Computed values

| Crystal | Space group | Method | Calculated band gap [eV] |
|---|---|---|---|
| ZnIn2Se2S2 | P1 | HSE06 | 2.18 |
| BaLaScO4 | I4mm | HSE06 | 4.42 |